Calculated properties

germanium-doped tetragonal-phase ZrO₂ (P42/nmc), doping level 6.25% of cation sites, clamped to the polar phase's (001) plane at -3% biaxial strain, in its own lowest orientation, one quasi-random Zr30Ge2O64 cell by r2SCAN+rVV10 → effective coordination number of germanium 4.0, average bond length of Ge 1.782 Å, effective coordination number of zirconium 6.4, average bond length of Zr 2.127 Å, effective coordination number of oxygen 3.0, average bond length of O 2.091 Å
t-phase (P42/nmc) ZrO₂ with Ge dopants on 12.5% of cation sites filling adjacent cation planes in turn, planes normal to c in the polar phase, stress-free, Zr28Ge4O64 cell by r2SCAN+rVV10 → effective coordination number of germanium 4.0, average bond length of Ge 1.786 Å, effective coordination number of zirconium 6.6, average bond length of Zr 2.149 Å, effective coordination number of oxygen 2.8, average bond length of O 2.066 Å